First-principles data

Crystal; Space group; Case; Functional; Remark; Result
TaRuRhGa; I-4m2; -; PET-OMAD-S (machine-learned potential); without LO-TO splitting; highest zone-center phonon frequency 216 cm-1
CoAuAgSn2; P3m1; (11-20) surface, 4.3 Å film; DFT-HSE06; -; "density of states within about 0.2 eV of the Fermi level 0.237 states/eV per atom; largest spin moment on one atom 1.981 μB"
intermetallic CoCuIn2; P4/mmm, no. 123; neutral In-on-Cu antisite, relative to the pure elements, supercell of 32 atoms; r²SCAN+rVV10; doubtful: it includes the strain energy of another functional's geometry; formation energy 1.22 eV
Al2 Ga2 S2 Se1 Te1; Cm, no. 8; -; rev-vdW-DF2; -; "onset of strong absorption (10 per μm) 2.528 eV; reflectance at 589 nm 28.87 %; refractive index at 589 nm 3.317; extinction coefficient at 589 nm 0.128; refractive index at 193 nm 1.492; extinction coefficient at 193 nm 2.314"
HfRuPdGa; I-4m2; (100) surface, 8.4 Å film; HSEsol; -; density of states within about 0.2 eV of the Fermi level 0.390 states/eV per atom
FePdAl2; P4/mmm; (110) surface, 6.2 Å film; BEEF-vdW; -; work function 4.94 eV
nickel vanadium selenide (NiV2Se6); C2/m, no. 12; atomically thin sheet, number of layers: 2; vdW-DF-cx; -; density of states within about 0.2 eV of the Fermi level 0.315 states/eV per atom
lanthanum bismuth sulfide (La3BiS2); P-3m1, no. 164; (11-20) slab, 8.6 Å thick film; DFT-r2SCAN; -; work function 2.76 eV
Pb2Sn2SeS3; Cmmm; -; DFT-HSE06; -; volume 26.2 Å³/atom
V8Al; I4/mmm; (110) surface, 12.6 Å film; DFT-PBEsol; -; density of states within about 0.2 eV of the Fermi level 1.539 states/eV per atom
barium hafnium oxide (Ba2Hf3O8); C2/m, no. 12; P on the O site (site 1 of 3), site fraction 1/16; DFT-HSE06; -; "theoretical widest gap near the Fermi level 2.275 eV; theoretical gap between filled and empty levels 1.093 eV; net spin moment of the cell 1 μB; largest spin moment on one atom 0.342 μB"
intermetallic Mn2Au3Al; P4mm, no. 99; neutral Au vacancy defect (next to 5 Au and 5 Mn), cell size N_atoms = 24; DFT-r2SCAN; -; "density of states within about 0.4 eV of the Fermi level 0.312 states/eV per atom; spin polarisation near the Fermi level -3.92 %; net spin moment of the cell 34.63 μB; largest spin moment on one atom 4.327 μB"